1. InAl3P4 in P-43m, Be on Al's site, an ordered alloy: HSE06 hybrid DFT shortest Be–P bond length, q = 0 2.23 Å, Be off-site displacement, q = 0 0.01 Å